- ordered FeRu2In0.5Ga0.5 (space group P4/mmm): SevenNet-l3i5 (machine-learned potential) Hill shear modulus 52.20 GPa, isotropic Young's modulus in the Voigt–Reuss–Hill (VRH) scheme 143.7 GPa, single-crystal elastic constant C11 277.8 GPa, single-crystal elastic constant C12 135.0 GPa, single-crystal elastic constant C13 169.2 GPa, single-crystal elastic constant C33 246.0 GPa
- UAg2Si2 (space group I4/mmm): PET-OMat-S (machine-learned potential) Hill shear modulus 49.68 GPa, isotropic Young's modulus in the Voigt–Reuss–Hill (VRH) scheme 128.4 GPa, single-crystal elastic constant C11 149.2 GPa, single-crystal elastic constant C12 68.48 GPa, single-crystal elastic constant C13 82.22 GPa, single-crystal elastic constant C33 165.2 GPa
- Mn2NiAu3 (space group Cmmm): PET-OMat-S (machine-learned potential) Hill shear modulus 41.21 GPa, isotropic Young's modulus in the Voigt–Reuss–Hill (VRH) scheme 112.2 GPa, maximum phonon frequency at Γ (simulation cell) 218.8 cm⁻¹, isotropic Poisson ratio (VRH) 0.362, longitudinal wave velocity of the polycrystalline aggregate 3.760 km s⁻¹, isotropic aggregate VS 1.751 km s⁻¹
- Mn2FeNi9 (space group P-3m1): PET-OMat-S (machine-learned potential) Hill shear modulus 92.10 GPa, isotropic Young's modulus in the Voigt–Reuss–Hill (VRH) scheme 236.4 GPa, single-crystal elastic constant C11 333.4 GPa, single-crystal elastic constant C12 119.9 GPa, single-crystal elastic constant C13 93.07 GPa, single-crystal elastic constant C33 360.6 GPa